Simulation summary

r²SCAN run on CuMnGe (Pnma, orthorhombic) finished: heat of formation = -0.1 eV atom⁻¹
r2SCAN+rVV10 run on VCrLiSe₃ (R3̄, rhombohedral) finished: heat of formation = -1.1 eV atom⁻¹
r²SCAN run on TiLiBO₄ (I4̄, tetragonal) finished: heat of formation = -2.8 eV atom⁻¹
r²SCAN run on In₇Pt₂U (I4/mmm, tetragonal) finished: heat of formation = -0.5 eV atom⁻¹
r²SCAN run on Tl₃Pd₂IrY₃ (P6̄2m, hexagonal) finished: heat of formation = -0.6 eV atom⁻¹
GGA-PBE run on zirconium oxydifluoride (P4/mmm, tetragonal) finished: heat of formation = -3.5 eV atom⁻¹
r²SCAN run on Au₃Ho (Pmmn, orthorhombic) finished: heat of formation = -0.8 eV atom⁻¹
GGA-PBE run on Ω-MoU₂ finished: heat of formation = 0.0 eV atom⁻¹